GGA-PBE predicts that fcc Pt (remark: doubtful) has a density of states within about 0.4 eV of the Fermi energy of 1.560 states/eV per atom.

PBE+D3(BJ) predicts that CuAl₂ [I4/mmm] has a density of states within about 0.4 eV of the Fermi energy of 0.352 states/eV per atom.

GGA-PBEsol predicts that HfTa₄Nb₂C₇ [R3m] has a density of states within about 0.4 eV of the Fermi energy of 0.305 states/eV per atom.

GGA-PBE predicts that a neutral missing Mg atom in Mg₃Pt₂Al [Fd3̄m] (24-atom supercell) has a density of states within about 0.4 eV of the Fermi energy of 0.375 states/eV per atom.

GGA-PBEsol predicts that NbSiC2 [P3m1] has a density of states within about 0.4 eV of the Fermi energy of 0.221 states/eV per atom.

LDA gives a neutral missing P atom in CaFe₂PAs [I4mm] (25-atom supercell) (remark: doubtful) a density of states within about 0.4 eV of the Fermi energy of 0.687 states/eV per atom, a spin polarisation near the Fermi level of -11.68 %, a total spin moment per cell of 5.077 Bohr magnetons and a maximum site-projected spin moment of 1.888 Bohr magnetons.

r²SCAN gives Bi₂Se [I4₁/amd] a density of states within about 0.4 eV of the Fermi energy of 0.279 states/eV per atom.

GGA-PBEsol gives an Al atom occupying a Fe lattice site (site 1 of 3) in Fe₃O₄ [F4̄3m] (on 1 of 12 sublattice sites) a density of states within about 0.4 eV of the Fermi energy of 0.652 states/eV per atom, a spin polarisation near the Fermi level of -42.04 %, a total spin moment per cell of 30.77 Bohr magnetons and a maximum site-projected spin moment of 3.500 Bohr magnetons.

revPBE predicts that the neutral vacancy in fcc Ti (27-atom supercell) has a density of states within about 0.4 eV of the Fermi energy of 1.634 states/eV per atom.

AM05 gives Th₃Co₃SnPb₂ [Amm2] a density of states within about 0.4 eV of the Fermi energy of 0.543 states/eV per atom.

GGA-PBE predicts that a neutral missing C atom (site 2 of 4) in ordered Hf₀.₈₇₅Zr₀.₁₂₅C [P4/mmm] (32-atom supercell) has a density of states within about 0.4 eV of the Fermi energy of 0.190 states/eV per atom.

GGA-PBE predicts that a Zn atom occupying a Mn lattice site in MnTe [P3̄m1] (-3% biaxial strain in the (0001) plane, 1/18 doping) has a density of states within about 0.4 eV of the Fermi energy of 0.304 states/eV per atom, a spin polarisation near the Fermi level of 1.54 %, a total spin moment per cell of 4.928 Bohr magnetons and a maximum site-projected spin moment of 3.968 Bohr magnetons.

GGA-PBE predicts that neutral antisite vanadium on the W sublattice in VWGe₂Si₂ [Amm2] (36-atom supercell) has a density of states within about 0.4 eV of the Fermi energy of 0.370 states/eV per atom.

LDA gives a neutral missing Ti atom in TiMoSi₄ [P2/c] (24-atom supercell) a density of states within about 0.4 eV of the Fermi energy of 0.367 states/eV per atom.

revPBE gives SnSiGe2 [R3m] a density of states within about 0.4 eV of the Fermi energy of 0.058 states/eV per atom.

PBE+D3(BJ) gives the neutral Cu interstitial in 1T-PtSSe (27-atom supercell) a density of states within about 0.4 eV of the Fermi energy of 0.272 states/eV per atom.

r²SCAN predicts that a W atom occupying a Hf lattice site in ordered Hf₀.₅Ti₀.₅Si₂ [F222] (on 1 of 6 sublattice sites) has a density of states within about 0.4 eV of the Fermi energy of 0.288 states/eV per atom.

GGA-PBEsol gives CaIn₂Si₂ [P4mm] (remark: doubtful) a density of states within about 0.4 eV of the Fermi energy of 0.188 states/eV per atom.

LDA gives a neutral missing Pd atom in LaPdGa₃ [I4̄m2] (25-atom supercell) a density of states within about 0.4 eV of the Fermi energy of 0.421 states/eV per atom.

GGA-PBEsol gives Cd substituting for Zn (next to 3 Au) in Mg2AuAgZn2 [P-6m2] (1 in 12) a density of states within about 0.4 eV of the Fermi energy of 0.255 states/eV per atom.

r2SCAN+rVV10 predicts that a Sb atom occupying a Si lattice site in MnP-type NiSi (on 1 of 16 sublattice sites) has a density of states within about 0.4 eV of the Fermi energy of 0.271 states/eV per atom.

optB88-vdW gives an O atom occupying a C lattice site (next to 3 Nb and 2 Ta) in ordered Ta₀.₅Nb₀.₅C [P6̄m2] (x_O = 25%) a density of states within about 0.4 eV of the Fermi energy of 0.521 states/eV per atom.

WC gives W substituting for Ta (next to 4 Nb and 4 Ta) in Ta3Nb [Fm-3m] (1 in 24) a density of states within about 0.4 eV of the Fermi energy of 1.284 states/eV per atom.

GGA-PBE predicts that a neutral Sn vacancy (next to 6 Au) in AuCuSn2 [P-6m2] (32-atom cell) has a density of states within about 0.4 eV of the Fermi energy of 0.345 states/eV per atom.